Calculated properties

Formula; Symmetry; System; Functional; Mean bond length d_C–Ga from the defect C to its 3 nearest Ga atoms (64-atom host supercell, 1×1×1 k-mesh) [Å]
zinc-blende GaAs; F-43m, no. 216; vacancy–C defect pair (V_As–C_As), defect charge +2, Cs point symmetry; RPBE at r²SCAN's lattice; 2.020